First-principles data

r2SCAN+rVV10 with HSE06 band edges gives a vacant Se site (Va_Se) in mercury zinc selenide HgZn3Se4 in Pmn21 (Wyckoff site 2a, (x, y, z) = (0, 0.16, 0.4), atomic chemical potentials minimizing the defect formation energy) (remark: further charges may be stable) an E_form at the VBM (q = +2) of 0.86 eV and an E_form at the VBM (q = 0) of 1.86 eV.